Calculated properties

At the r2SCAN+rVV10 level, Rb₂CrBr₄ (I4/mmm, #139) shows a volume per atom of 32.9 Å³/atom.
According to PBEsol, ScHgZnAl (F-43m, #216) has a bulk modulus K of 87 GPa.
At the rVV10 level, I₈BrCl₃ (P1, #1) shows a volume per atom of 39.0 Å³/atom.
According to vdW-DF-C09, HfSe₂Br₂ (C2/m, #12) has a me* of 0.39 m₀.